## LuBiH2O2S2 (Pm, #6)
r2SCAN results
electron effective mass: 0.58 m_e

## TeAsI (P2_1/m, #11), (100) plane strained biaxially by +2.4%
HSE06+D3 results
electron effective mass: 0.28 m_e